| crystal | symmetry | functional | result |
|---|---|---|---|
| GaTi₂Ge₃ | Amm2 | DFT (r2SCAN) | product of λ and the phonons' mean square energy in r2SCAN, with any correction for spin-orbit coupling 131 meV²; logarithmic mean energy of the phonons that couple in r2SCAN, with any correction for spin-orbit coupling 20.8 meV; depairing current density without defects 0.00 MA/cm² |
| GaMg₂CuS₄ | Pmn2₁ | B3LYP | formation energy -1.2 eV/atom |